First-principles data

Cu₃RhF₉ (Cc) by r2SCAN+U -> magnetic moment 0.1 μB per atom
V₇S₈ (P1̄) by r²SCAN -> magnetic moment 0.2 μB per atom
La₄NiS₇ (C2/m) by r²SCAN -> magnetic moment 0.0 μB per atom
Ca₃Ni₆Pd₂Pt (R3̄m) by r²SCAN -> magnetic moment 0.2 μB per atom
Ni₁₂RhGa₃ (P4/mmm) by r²SCAN -> magnetic moment 0.4 μB per atom
PuOs2 (Fd-3m) by r²SCAN -> magnetic moment 1.3 μB per atom
Ba2YPtO6 (Fm-3m) by r²SCAN -> magnetic moment 0.1 μB per atom
BaLaMnO₄ (Pnma) by r2SCAN+U -> magnetic moment 0.0 μB per atom
NbV₂Sn (Ama2) by r²SCAN -> magnetic moment 0.3 μB per atom
Ti₆NbIn (Pm3̄) by r²SCAN -> magnetic moment 0.0 μB per atom
Sc₆CrBi₂ (P6̄2m) by r²SCAN -> magnetic moment 0.1 μB per atom
NiMn5Cl12 (C2/m) by r2SCAN+U+rVV10 -> magnetic moment 0.7 μB per atom
Sr₂Co₂O₅ (Cm) by r2SCAN+U -> magnetic moment 0.0 μB per atom
Li₄NiV₃(PO₄)₄ (Pm) by r2SCAN+U -> magnetic moment 0.0 μB per atom
Fe₂Pd₅ (C2/c) by r²SCAN -> magnetic moment 1.2 μB per atom
Nb₇Te₁₂ (C2/m) by r2SCAN+rVV10 -> magnetic moment 0.0 μB per atom
Ni₄GeVO₈ (I4̄m2) by r2SCAN+U -> magnetic moment 0.0 μB per atom
KCo2Cl6 (C2/c) by r2SCAN+U+rVV10 -> magnetic moment 0.0 μB per atom
Fr₄RuO₄ (I4/m) by r2SCAN+rVV10 -> magnetic moment 0.0 μB per atom
HfTi₂ (P6/mmm) by r²SCAN -> magnetic moment 0.0 μB per atom
TiW₂ (P3̄m1) by r²SCAN -> magnetic moment 0.0 μB per atom
Cs₂Ba₂PuO₆ (C2/m) by r²SCAN -> magnetic moment 0.2 μB per atom
K₃Sr₂UTe₆ (C2/m) by r2SCAN+rVV10 -> magnetic moment 0.0 μB per atom
inverse Heusler Mn₂NiGe by r²SCAN -> magnetic moment 0.1 μB per atom
NaCuPuS3 (Cmcm) by r²SCAN -> magnetic moment 0.7 μB per atom
K₂MgNpSe₄ (P2/m) by r2SCAN+rVV10 -> magnetic moment 0.0 μB per atom
CaPuO₂I (P2₁/m) by r2SCAN+U -> magnetic moment 0.0 μB per atom
Ca4Ni5P5 (Cmcm) by r²SCAN -> magnetic moment 0.0 μB per atom
VRh₈ (I4/mmm) by r²SCAN -> magnetic moment 0.0 μB per atom
KZn2UCl8 (R-3) by r2SCAN+U -> magnetic moment 0.2 μB per atom
Fe6GaAl (P4/mmm) by r²SCAN -> magnetic moment 1.8 μB per atom
UPuCl₆ (R3̄) by r2SCAN+U -> magnetic moment 1.0 μB per atom